First-principles data

Calculations on Cu<sub>2</sub>IrAg intermetallic [P4/mmm] with DFT (PBEsol) (remark: doubtful) yield a Fermi velocity averaged over the Fermi surface of 4.658 10⁵ m/s.
Calculations on Al<sub>7</sub>P<sub>3</sub>AsSb<sub>3</sub> [R3m] with r2SCAN meta-GGA yield a V/N of 24 Å³ per atom.
With DFT (PBEsol), we obtain for Pb<sub>3</sub>Sn<sub>2</sub>S<sub>3</sub>Se<sub>2</sub> [R3m] a min. optical phonon freq. at Γ (imag. as negative) of 34.42 cm^-1.
Calculations on monoclinic Cd4SSeTe2 [Cm] with SevenNet-0 (machine-learned potential) yield a B<sub>0</sub> of 37 GPa.
With r2SCAN meta-GGA, we obtain for wurtz-kesterite Li<sub>2</sub>ZnGeSe<sub>4</sub> a ΔH<sub>f</sub> of -0.9 eV atom⁻¹.
Calculations on triclinic Br1 Cl5 In1 Li1 Na2 [#1] with r2SCAN meta-GGA yield a ΔH<sub>f</sub> of -1.8 eV atom⁻¹.
With DFT-LDA, we obtain for Co<sub>3</sub>Al intermetallic [Fm-3m] a min. optical phonon freq. at Γ (imag. as negative) of 237.9 cm^-1.
Calculations on Rb<sub>2</sub>Hg<sub>2</sub>TeSe [C2/m] with DFT (PBEsol) yield a calculated band gap of 1.8 eV.